Calculated properties

Calculations on TiZr3O8 [Pmm2] with SevenNet-l3i5 (machine-learned potential) yield a V/N of 11 Å3/atom.
With PBEsol, we obtain for rutile-type zirconium(IV) oxide (+1% biaxial strain in the (001) plane) a lattice strain perpendicular to the (001) planes of -0.629 %.